Simulation summary

Calculations on Ga substituting for Si (site 3 of 5) in Si5C in P2/m (1 in 20) with r2SCAN yield a lattice constant a of 6.318 Å, a lattice constant b of 3.547 Å, a lattice constant c of 8.855 Å, a mean distance from the doped site to its 4 nearest neighbours of 2.360 Å and a change in volume per atom of -0.032 %.
With HSE06, we obtain for BeCl3Tl in #12 a lattice constant a of 11.24 Å, a lattice constant b of 8.839 Å, a lattice constant c of 5.516 Å, a density of 3.887 g/cm³, a mean distance to the nearest neighbour of 2.247 Å and a β of the conventional cell of 94.64 °.
Calculations on a Ga atom occupying a Pt lattice site (Ga_Pt) in B20 AlPt in #198 (on 1 of 16 sublattice sites) with r2SCAN yield a lattice constant a of 4.893 Å, a mean distance from the doped site to its 7 nearest neighbours of 2.732 Å and a change in volume per atom of 0.934 %.
Calculations on an Au atom occupying a Mo lattice site (Au_Mo) in Al5Mo in #167 (on 1 of 8 sublattice sites) with r2SCAN yield a lattice constant a of 4.894 Å, a lattice constant c of 26.48 Å, a mean distance from the doped site to its 12 nearest neighbours of 2.835 Å and a change in volume per atom of 0.647 %.